Calculations on Hf6Al7(20-25) surface in R-3m with r²SCAN yield an E_surf of 1.93 J/m2.
Calculations on the (010) surface of YReB4 in Pbam with r2SCAN+rVV10 yield an E_surf of 2.91 J/m2.
Calculations on La4Bi2S9(1 0 0) surface in Pnma with r2SCAN+rVV10 yield an E_surf of 0.66 J/m2.
Calculations on LiGe3SbTe5(0001) surface in R3m with r²SCAN yield an E_surf of 0.28 J/m2.
With r²SCAN, we obtain for CuIn8(PF6)7F6(1 0 -1) surface in P1 (remark: may be polar) an E_surf of 0.22 J/m2.
With r²SCAN, we obtain for the (121) surface of CuRhSnS4 in Imma an E_surf of 0.66 J/m2.
Calculations on Zr3Si(1 1 1) surface in P42/n with r2SCAN+rVV10 yield an E_surf of 2.16 J/m2.
Calculations on SrCu4Sn2(3 1 0) surface in I4/mcm with GGA-PBEsol yield an E_surf of 0.94 J/m2.